Simulation summary

## Ag1 Cu1 F4 (C2/c)
DFT-HSE06 results
calculated VBM–CBM gap: 1.18 eV

## C15H13MnN2O4 (P-1)
r2SCAN+rVV10 results
avg. Bader vol. (N): 11.9 Å3
avg. Bader vol. (H): 6.2 Å3
avg. Bader vol. (Mn): 8.0 Å3
avg. Bader vol. (C): 10.1 Å3
avg. Bader vol. (O): 17.7 Å3

## As2 Cu1 Ga3 Te2 (P-4m2)
r2SCAN+rVV10 shifted to the HSE06 gap results
refractive index at 589 nm (E ⊥ c): 3.50
refractive index at 589 nm for light polarized along c: 4.09

## Al2 Ge1 Se4 (Cccm)
DFT-r2SCAN results
heat of formation: -0.67 eV/atom

## B1 Ni2 O4 (Pnma)
r2SCAN+U results
maximum spin moment within an atomic sphere: 1.61 μB
min E(other magnetic orders) − min E(altermagnetic orders): -9.7 meV per magnetic atom

## F9 K3 Li1 V2 (C2/m)
r2SCAN+U results
magnetization M: 0.00 Bohr magnetons per atom

## CeP2 (P21/c)
DFT-r2SCAN results
magnetization M: 0.32 Bohr magnetons per atom

## Hf2 Se6 Zr1 (C2/m)
r2SCAN+rVV10 results
Hf 5d electron count per atom (filled states): 2.7
Zr 4d electron count per atom (filled states): 2.6
Se 4p electron count per atom (filled states): 4.5
Se 4p-band center vs. VBM (occupied states): -2.55 eV